1. Ru(0001)-(2×2) with 0.25 ML of O in hcp sites, surface Ru atom (bonded to O and 9 Ru, and to Cl of the adsorbate; 1.1 Å below the adsorbate-free surface's top heavy atom) beside intact adsorbed TiCl4, coverage 0.99 per nm²: r2SCAN on r2SCAN+rVV10 geometries (remark: partly dissociated, with a bond stretched by over 18%; at best metastable, as a reacted form is lower; a bond of the surface opens) ground-state q_Bader(Ru) 0.30 e, Bader charge on core-ionised Ru, counting the hole's positive charge -0.02 e
2. bare RuAl(110), surface Ru atom (bonded to 6 Al and 4 Ru, and to Cl and Al of the adsorbate; 0.1 Å above the adsorbate-free surface's top heavy atom; one of 2 alike) beside intact adsorbed AlCl3, coverage 1.00 per nm²: r2SCAN on r2SCAN+rVV10 geometries (remark: at best metastable, as a reacted form is lower) ground-state q_Bader(Ru) -1.80 e, Bader charge on core-ionised Ru, counting the hole's positive charge -1.55 e